{"compound": "Sc₆Ni₁₆Si₇", "space_group": "Fm3̄m, No. 225", "method": "r²SCAN", "bulk modulus [GPa]": 176}
{"compound": "GeVO₂", "space_group": "R3̄m, No. 166", "method": "r²SCAN", "bulk modulus [GPa]": 129}
{"compound": "BaMg₉In₃", "space_group": "C2/m, No. 12", "method": "r²SCAN", "bulk modulus [GPa]": 39}
{"compound": "Li₁₃Mg₃", "space_group": "Amm2, No. 38", "method": "r²SCAN+rVV10", "bulk modulus [GPa]": 17}